* Mo2Co3Ir3 in P-6m2: r2SCAN principal EFG component V$_{zz}$ at the Co site -1.92 ×10²¹ V/m², asymmetry parameter of the electric field gradient at Co 0.64, Co quadrupolar coupling magnitude 19.5 MHz, max. NQR freq. (Co) 4.00 MHz